With optB88-vdW on rev-vdW-DF2 geometries, we obtain for an ordered monolayer of the carboxylic acid C12H24O2 (R-COOH → RCOO* + ½ H2, R = undecyl) on bare Cu(111) (remark: this kind of calculation missed its lab check) a molecular areal density of lowest energy per molecule (candidates 3.64, 4.55 and 5.21) of 4.55 molecules/nm². Calculations on an ordered monolayer of the thiol C12H26S (R-SH → RS* + H*, R = dodecyl, H* on a surface anion) on bare (10-10) surface of GaN with r2SCAN+rVV10 on rev-vdW-DF2 geometries (remark: this kind of calculation missed its lab check) yield a molecular areal density of lowest energy per molecule (candidates 2.43, 3.04 and 4.06) of 4.06 molecules/nm². Calculations on an ordered monolayer of the thiol C11H22S (R-SH → RS* + ½ H2, R = undec-10-enyl) on clean W(110) single-crystal surface with rev-vdW-DF2 (remark: this kind of calculation missed its lab check) yield a molecular areal density of lowest energy per molecule (candidates 3.54, 4.04 and 4.72) of 3.54 molecules/nm². Calculations on an ordered monolayer of the thiol C18H38S (R-SH → RS* + H*, R = octadecyl, H* on a surface anion) on bare monoclinic HfO2(-111) with r2SCAN+rVV10 on rev-vdW-DF2 geometries (remark: this kind of calculation missed its lab check; at one density or more, protons moved, so the layer isn't quite the equation's product) yield a more stable of the coverages 2.29 and 4.58 by energy per molecule of 2.29 molecules/nm². Calculations on an ordered monolayer of the silanetriol C2H8O3Si (O-H* + R-Si(OH)3 → O-Si(OH)2R* + H2O, R = ethyl) on (101) surface of α-cristobalite SiO2 with a single-silanol density of 4.9 nm⁻² with BEEF-vdW on rev-vdW-DF2 geometries (remark: this kind of calculation missed its lab check; the silanes aren't cross-linked) yield a more stable of the coverages 2.45 and 4.9 by energy per molecule of 2.45 molecules/nm². Calculations on an ordered monolayer of the amine C18H39N (R-NH2 → RNH2*, R = octadecyl) on bare (101) surface of anatase TiO2 with r2SCAN+rVV10 on rev-vdW-DF2 geometries (remark: this kind of calculation missed its lab check) yield a molecular areal density of lowest energy per molecule (candidates 2.58, 3.45 and 5.17) of 2.58 molecules/nm². With rev-vdW-DF2, we obtain for an ordered monolayer of the carboxylic acid C13H10O2 (R-COOH → RCOO* + H*, R = biphenyl-4-yl, H* on a surface anion) on bare (111) surface of Cu2O (remark: this kind of calculation missed its lab check; a non-stoichiometric surface may be more stable; at one density or more, not every molecule is bonded to the surface; at one density or more, protons moved, so the layer isn't quite the equation's product; at one density or more, includes a rearrangement of the surface) a more stable of the coverages 3.23 and 4.84 by energy per molecule of 3.23 molecules/nm². Calculations on an ordered monolayer of the phosphonic acid C2H7O3P (R-PO(OH)2 → RPO3H* + ½ H2, R = ethyl) on bare (100) surface of TiN with r2SCAN+rVV10 on rev-vdW-DF2 geometries (remark: this kind of calculation missed its lab check) yield a molecular areal density of lowest energy per molecule (candidates 3.2, 3.74 and 4.48) of 3.20 molecules/nm². Calculations on an ordered monolayer of the phosphonic acid C8H19O3P (R-PO(OH)2 → RPO3H* + H*, R = octyl, H* on a surface anion) on bare monoclinic ZrO2(-111) with rev-vdW-DF2 (remark: this kind of calculation missed its lab check; at one density or more, a proton has passed between the heads, so the equation gives their average form; at one density or more, protons moved, so the layer isn't quite the equation's product) yield a more stable of the coverages 2.25 and 4.51 by energy per molecule of 2.25 molecules/nm². Calculations on an ordered monolayer of the thiol C8H18S (R-SH → RS* + ½ H2, R = octyl) on bare Pt(111) with optB88-vdW on rev-vdW-DF2 geometries (remark: this kind of calculation missed its lab check) yield a molecular areal density of lowest energy per molecule (candidates 3.75, 4.28 and 5) of 3.75 molecules/nm². Calculations on an ordered monolayer of the phosphonic acid C12H27O3P (R-PO(OH)2 → RPO3H* + H*, R = dodecyl, H* on a surface anion) on bare wurtzite ZnO(10-10) with optB88-vdW on rev-vdW-DF2 geometries (remark: this kind of calculation missed its lab check; at one density or more, a proton has passed between the heads, so the equation gives their average form; at one density or more, protons moved, so the layer isn't quite the equation's product) yield a molecular areal density of lowest energy per molecule (candidates 2.39, 2.98 and 3.98) of 2.39 molecules/nm². With r2SCAN+rVV10 on rev-vdW-DF2 geometries, we obtain for an ordered monolayer of the alkyne C20H38 (R-C≡CH → RCC* + ½ H2, R = octadecyl) on clean Mo(110) single-crystal surface (remark: this kind of calculation missed its lab check) a molecular areal density of lowest energy per molecule (candidates 3.58, 4.09 and 4.77) of 3.58 molecules/nm². Calculations on an ordered monolayer of the silanetriol C11H26O4Si (O-H* + R-Si(OH)3 → O-Si(OH)2R* + H2O, R = 11-hydroxyundecyl) on β-Si3N4(0001) terminated with 6.0 OH nm⁻² and 6.0 NH nm⁻² with BEEF-vdW on rev-vdW-DF2 geometries (remark: this kind of calculation missed its lab check; the silanes aren't cross-linked) yield a more stable of the coverages 2 and 4 by energy per molecule of 2.00 molecules/nm². Calculations on an ordered monolayer of the phosphonic acid C12H27O3P (R-PO(OH)2 → RPO3* + H2, R = dodecyl) on bare Au(111) with BEEF-vdW on rev-vdW-DF2 geometries (remark: this kind of calculation missed its lab check; without the herringbone reconstruction) yield a molecular areal density of lowest energy per molecule (candidates 3.43, 3.92 and 4.58) of 3.43 molecules/nm². Calculations on an ordered monolayer of the alkyne C20H38 (Si-H* + R-C≡CH → Si-CH=CHR*, R = octadecyl) on H-passivated Si(111) surface with one H per top-layer Si with optB88-vdW on rev-vdW-DF2 geometries (remark: this kind of calculation missed its lab check) yield a molecular areal density of lowest energy per molecule (candidates 3.13, 3.91 and 5.21) of 3.91 molecules/nm². Calculations on an ordered monolayer of the thiol C2H6S (R-SH → RS* + ½ H2, R = ethyl) on clean Ru(0001) single-crystal surface with optB88-vdW on rev-vdW-DF2 geometries (remark: this kind of calculation missed its lab check) yield a molecular areal density of lowest energy per molecule (candidates 3.97, 4.54 and 5.29) of 4.54 molecules/nm². Calculations on an ordered monolayer of the phosphonic acid C2H7O3P (R-PO(OH)2 → RPO3H* + ½ H2, R = ethyl) on bare Co(0001) with rev-vdW-DF2 (remark: this kind of calculation missed its lab check) yield a molecular areal density of lowest energy per molecule (candidates 3.17, 3.81 and 4.76) of 4.76 molecules/nm². Calculations on an ordered monolayer of the carboxylic acid C9H18O2 (R-COOH → RCOO* + H*, R = octyl, H* on a surface anion) on (001) face of bare monoclinic WO3 with optB88-vdW on rev-vdW-DF2 geometries (remark: this kind of calculation missed its lab check; at one density or more, protons moved, so the layer isn't quite the equation's product) yield a more stable of the coverages 1.84 and 3.69 by energy per molecule of 3.69 molecules/nm². Calculations on an ordered monolayer of the carboxylic acid C9H18O2 (R-COOH → RCOO* + ½ H2, R = octyl) on clean Ta(110) single-crystal surface with rev-vdW-DF2 (remark: this kind of calculation missed its lab check; at one density or more, a carboxylate has bent over, and binds through its carbon too) yield a molecular areal density of lowest energy per molecule (candidates 3.72, 4.35 and 5.21) of 3.72 molecules/nm². Calculations on an ordered monolayer of the phosphonic acid C6H7O3P (R-PO(OH)2 → RPO3H* + H*, R = phenyl, H* on a surface anion) on pristine α-Al2O3(0001) with optB88-vdW on rev-vdW-DF2 geometries (remark: this kind of calculation missed its lab check; at one density or more, protons moved, so the layer isn't quite the equation's product; at one density or more, includes a rearrangement of the surface) yield a molecular areal density of lowest energy per molecule (candidates 2.56, 3.41 and 5.11) of 2.56 molecules/nm². Calculations on an ordered monolayer of the phosphonic acid C18H39O3P (R-PO(OH)2 → RPO3H* + ½ H2, R = octadecyl) on clean Ag(111) single-crystal surface with rev-vdW-DF2 (remark: this kind of calculation missed its lab check) yield a molecular areal density of lowest energy per molecule (candidates 3.47, 3.97 and 4.63) of 3.97 molecules/nm².